crystal	system	functional	remark	isotropic ²⁵Mg hyperfine coupling a [MHz]	axial ²⁵Mg hyperfine coupling b (A∥ = a + 2b) [MHz]
rock-salt MgO	O vacancy (V_{O}), charge +1, spin 1/2, about Oh symmetry, nucleus: Mg with 5 O at 2.01 to 2.09 Å, with the most spin, mean of 6 alike	PBEsol on HSE06 geometries	the isotropic part lacks core polarization	-11.6	-1.27